{"formula": "CoInGaO4", "sg": "Imma", "xc": "HSE", "calculated minimum direct energy gap [eV]": 2.44}